DFT results

At the PBE+D3(BJ) level, Mo2NbS8W (No. 25) (P = 6 GPa) shows a length of lattice vector a of 3.138 Å, a lattice parameter b of 11.38 Å, a c-axis lattice parameter of 5.440 Å, a mass density of 6.200 g/cc, a mean NN distance of 2.390 Å and a smallest first-neighbour distance of sulfur of 2.386 Å.
At the PBEsol level, bixbyite La2O3 ((111) plane strained biaxially by +2.4%) shows a lowest optical-branch frequency at the BZ center (negative for an imaginary mode) of 76.49 1/cm, an average high-frequency dielectric constant of 4.318, a n_∞ (orientational average) of 2.078 and an optical anisotropy Δn (n_e − n_o) of 0.017. As measured, unstrained La2O3 (P-3m1) has an electronic permittivity of 4 (from refractive index squared). As measured, unstrained La2O3 (phase not stated) has a refractive index of 1.88 (at 525 nm, approximate, for 500-550 nm).
At the GFN1-xTB (tight binding) level, NbO8Ti3 (No. 12) ((001) plane strained biaxially by +2.4%, remaining dimensions unchanged) shows an average DOS within approximately ±0.4 eV of the Fermi level of 0.413 states/eV per atom, a strain energy per atom of 11.18 meV/atom and an avg. in-plane stress (+ = tension) of 7.291 GPa.
At the GFN1-xTB (tight binding) level, GeSi6Sn (No. 160) (remark: without LO-TO splitting) shows a highest optical phonon frequency at Γ of 452 1/cm.
According to PET-OMat-S (machine-learned potential), As2Ga3N (No. 156) has a B_0 of 72 GPa.
According to LDA, a freestanding sheet of CrS3Sb (+2.4% in-plane biaxial strain) has a magnetic moment of 0.58 μB per atom.
According to PBE, BCu2GaS4 (No. 82) has an E_f of -0.45 eV atom⁻¹.
According to HSE06, As3BGa2 (No. 156) has a calculated band gap of 0.76 eV.